Calculated properties

r2SCAN predicts that K4FeTe3O12 (R3m) has a net moment of 0.00 μB/atom.

r2SCAN+U predicts that Sr₃Mn₂O₆ (R-3m) has a volume of 15.1 Å³/atom.

r2SCAN+rVV10 predicts that VCl₂·2H₂O (C2/m) has a largest atomic moment of 2.20 μB, a magnetisation of 0.00 T and a lead of parallel spins over the best other order of -38 meV per magnetic atom.

PBE predicts that PtGeS (P2₁3) has a density of 9.49 g/cm³, an energy above competing phases of 14 meV/atom and a cohesive energy of 4.69 eV/atom.

r2SCAN+rVV10 predicts that SrGeP₂ (Pna2₁) has an energy of formation of -0.66 eV/atom.

r2SCAN, harmonic predicts that KLuP₂S₆ (P312) has a lowest optical phonon at Γ (negative if imaginary) by r2SCAN of 52 cm⁻¹, a highest phonon at Γ without the LO shift by r2SCAN of 571 cm⁻¹, a lowest phonon among the waves that double the cell (negative if imaginary) by r2SCAN of 24 cm⁻¹, a most imaginary phonon (negative, or 0 if there is none) by r2SCAN of 0 cm⁻¹, a top of the phonon spectrum by r2SCAN of 610 cm⁻¹ and a mean phonon frequency by r2SCAN of 244 cm⁻¹.

r2SCAN+U gives NaTi₂VO₆ (C2/m) a volume of 11.5 Å³/atom.

HSE06 gives RbAuO₂ (Cmcm) a theoretical least direct gap of 3.86 eV, a density of 5.90 g/cm³ and an energy above competing phases of -113 meV/atom. Experiment gives it a density of 6.2 g/cm³ (KCuO2 type, X-ray diffraction).

r2SCAN with spin-orbit coupling gives Li₅AsTe (P6₃/mmc) a band gap with spin-orbit coupling in r2SCAN of 2.07 eV.

PBE gives CsCaP (P4/nmm) a net moment of 0.00 μB/atom.

r2SCAN gives Ba₂La₂Cu₄O₉ (P4mm) a volume of 14.1 Å³/atom.

r2SCAN predicts that Na₄CdP₂ (R-3m) has an energy of formation of -0.46 eV/atom.

r2SCAN predicts that Fe₂Mo₃N₆ (P6₃/mcm) has a net moment of 0.00 μB/atom.

r2SCAN predicts that NaLiO (P-43m) has a theoretical band gap of 3.76 eV.

PBE gives LuPtGa₂ (Cmcm) (without spin polarization) a theoretical band gap of 0.00 eV.

r2SCAN gives NaMn₂CuAs₂ (I4₁md) an energy of formation of -0.46 eV/atom.

r2SCAN gives LiMnTe₂ (P312) a net moment of 1.00 μB/atom.

r2SCAN gives Ca3In2Si3O12 (Ia-3d) a theoretical least direct gap of 4.58 eV.

HSE06 predicts that scheelite-type NaBiMo₂O₈ (I-4) has a theoretical band gap of 3.58 eV.

r2SCAN gives Y₂Pt₃Cu₁₄ (R32) a net moment of 0.00 μB/atom.

r2SCAN gives W₂CoOs₄Ir (Amm2) a net moment of 0.00 μB/atom.

r2SCAN+U+rVV10 predicts that WMoBr₆ (P-62m) has a density of 5.30 g/cm³ and an energy above competing phases of 15 meV/atom.

r2SCAN predicts that MnAl₂Te₄ (I-42m) has a volume of 31.9 Å³/atom.

r2SCAN+rVV10 gives Cs₂PtSe₄ (C2/m) a net moment of 0.00 μB/atom.

r2SCAN+rVV10 predicts that B₃Se₂S₃I₄ (P2/m) has a density of 3.59 g/cm³, an energy above competing phases of 43 meV/atom and a cohesive energy of 3.49 eV/atom.

r2SCAN predicts that Ba₂RuH₄ (I4/mmm) has an energy of formation of -0.51 eV/atom.

r2SCAN predicts that Zr₆Al₂O (Fm-3m) has a volume of 19.2 Å³/atom.

r2SCAN predicts that Cs₂HfTe₃ (Cmcm) has a volume of 45.6 Å³/atom.

r2SCAN predicts that Cs₂PdTe₂ (Immm) has a volume of 39.0 Å³/atom.

r2SCAN predicts that LaEu₂UN₄ (Fmm2) has a largest atomic moment of 6.51 μB, a magnetisation of 1.30 T, a size of the spin polarisation at Fermi level of 82 % and a lead of parallel spins over the best other order of 8 meV per magnetic atom.

r2SCAN+U gives KGaO2 (I-42d) a density of 3.88 g/cm³. Measurements on KGaO2 (Pbca) find a density of 3.78 g/cm³.

r2SCAN gives NbBe₂ (P6₃/mmc) a density of 5.31 g/cm³, an energy above competing phases of 16 meV/atom, a cohesive energy of 4.89 eV/atom and a states at Fermi level of 0.45 per eV per atom. Experiment gives NbBe2 (Fd-3m) a density of 5.279 g/cm³ (X-ray density).